Calculated properties

[r²SCAN] KMnTc2O8 (space group P-3m1): colour CIELAB (L*) = 42, colour CIELAB (a*) = 10, colour CIELAB (b*) = -15, colour CIELAB (C*) = 18
[r2SCAN+U] NiSnSbO6 (space group C2/c): distance to the next valence band of its spin = 0.00 eV
[r²SCAN] LaAgIn3 (space group I4mm): wavelength (dip in reflectance) = 500 nm, reflectance (dip in reflectance) = 57 %
[r²SCAN] Zr3Fe2Si4 (space group C2/m): mean Bader charge (Zr) = 1.52 e, mean Bader charge (Fe) = -0.53 e, mean Bader charge (Si) = -0.88 e
[r²SCAN] Nb4WMn5 (space group P4/mmm): mean Bader basin volume (Nb) = 14.0 Å³, mean Bader basin volume (W) = 16.1 Å³, mean Bader basin volume (Mn) = 13.5 Å³
[r2SCAN+rVV10] NH4Gd(C2O4)2·H2O (space group P2/c): formation energy = -1.40 eV/atom
[r²SCAN] V12Zn3Ga (space group Pmmm): largest spin moment within a sphere = 1.31 μB
[r2SCAN+U] SrFeO2Br (space group C2/m): distance to the next valence band of its spin = 0.32 eV
[r2SCAN+rVV10] CsCeSnSe3 (space group P21/m): formation energy = -1.49 eV/atom
[r2SCAN+rVV10] SeS (space group P1): formation energy = 0.04 eV/atom
[r²SCAN] Cr4PuS8 (space group R-3m): sizes of spin moments (with spin-orbit coupling, Pu) = 4.14 μB, net spin moment (with spin-orbit coupling) = 9.85 μB per formula unit
[r2SCAN+rVV10] Cs4PtAs2 (space group R-3m): electron density of states mass = 1.9 m_e, effective density of conduction states at 300 K = 6.5e+19 per cm³, distance to the next conduction band of its spin = 0.13 eV, hole mass = 4.4 m_e, hole density of states mass = 5.0 m_e, effective density of valence states at 300 K = 2.8e+20 per cm³
[HSE06] FeHBr4 (space group Cc): calculated least direct gap = 2.70 eV
[r²SCAN] Rb2Cr2O7 (space group P-1): electron density of states mass = 16 m_e, effective density of conduction states at 300 K = 1.7e+21 per cm³, distance to the next conduction band = 0.00 eV, hole mass = 13 m_e, hole density of states mass = 13 m_e, effective density of valence states at 300 K = 1.2e+21 per cm³
[r²SCAN] Pr2(CO3)3 (space group I213) (remark: 4f levels left out): energy above hull = 0.0 meV/atom, density = 3.63 g/cm³
[r²SCAN] LiCePa2Se4 (space group P2/m): magnetisation = 0.16 T, spin polarisation at Fermi level = 7 %